Computed values

bare RuAl(110), surface Ru atom (bonded to 6 Al and 4 Ru, and to 2 C of the adsorbate; 0.2 Å above the adsorbate-free surface's top heavy atom; one of 2 alike) beside reacted Mo(CO)6 (split into C5MoO5 (on Al and Ru) and CO (on Al and Ru)), coverage 1.00 per nm²
functional: r²SCAN+rVV10
remark: other products may be lower
Ru-Al bond length (min): 2.58 Å
longest Ru–Al bond length: 2.75 Å
smallest bonded Ru–Ru distance: 2.93 Å
longest Ru–Ru bond length: 3.13 Å
smallest r(Ru–C) to the adsorbed species: 2.15 Å
max. Ru-C bond length (substrate-adsorbate): 2.28 Å